- Cd2HgZn2Se4S (Cm): DFT (PBE) energy of formation -0.56 eV per atom
- Pd3AuSn2 (P-3m1), neutral Au vacancy, 36-atom cell, from the pure elements: DFT (PBEsol) defect formation energy 0.51 eV